Calculated properties

crystal; space group; functional; result
Ca₄SbAsO; I4mm, no. 107; r2SCAN; "largest Pockels coefficient 1.55 pm/V; largest n3r 31.0 pm/V; largest n3r over the permittivity along the field 2.03 pm/V"
AlTaO4; Pnc2; r2SCAN; "largest Pockels coefficient 4.98 pm/V; largest n3r 42.6 pm/V; largest n3r over the permittivity along the field 2.29 pm/V"
BaAg₂GeSe₂S₂; C2, no. 5; r2SCAN and r2SCAN+rVV10; "largest Pockels coefficient 4.36 pm/V; largest n3r 74.1 pm/V; largest n3r over the permittivity along the field 5.99 pm/V"
Sr₅(BO₃)₃Br; C222₁, no. 20; r2SCAN; "largest Pockels coefficient 0.28 pm/V; largest n3r 1.42 pm/V; largest n3r over the permittivity along the field 0.16 pm/V"
ZrS2; P63mc; r2SCAN and r2SCAN+rVV10; "largest Pockels coefficient 1.57 pm/V; largest n3r 22.8 pm/V; largest n3r over the permittivity along the field 2.99 pm/V"
KAs; P2₁2₁2₁, no. 19; r2SCAN and r2SCAN+rVV10; "largest Pockels coefficient 2.62 pm/V; largest n3r 33.4 pm/V; largest n3r over the permittivity along the field 3.38 pm/V"
Zn₄TeSe₂S; I4̄2m, no. 121; r2SCAN; "largest Pockels coefficient 2.88 pm/V; largest n3r 48.7 pm/V; largest n3r over the permittivity along the field 5.00 pm/V"
ordered AlSb₀.₂₅As₀.₇₅; P4̄3m, no. 215; r2SCAN and r2SCAN+rVV10; "largest Pockels coefficient 1.04 pm/V; largest n3r 27.3 pm/V; largest n3r over the permittivity along the field 2.56 pm/V; refractive index 2.969"
YIn(PO₄)₂; I4̄m2, no. 119; r2SCAN; "largest Pockels coefficient 0.40 pm/V; largest n3r 2.34 pm/V; largest n3r over the permittivity along the field 0.26 pm/V"
diarsenic pentasulfide (As₂S₅); Fdd2, no. 43; r2SCAN and r2SCAN+rVV10; "largest Pockels coefficient 6.48 pm/V; largest n3r 65.8 pm/V; largest n3r over the permittivity along the field 12.2 pm/V"
Ag₂GaBO₄; I4̄, no. 82; r2SCAN; "largest Pockels coefficient 4.29 pm/V; largest n3r 41.5 pm/V; largest n3r over the permittivity along the field 3.64 pm/V"
CuInSiTe₄; I4̄, no. 82; r2SCAN and r2SCAN+rVV10; "largest Pockels coefficient 6.28 pm/V; largest n3r 192 pm/V; largest n3r over the permittivity along the field 16.3 pm/V"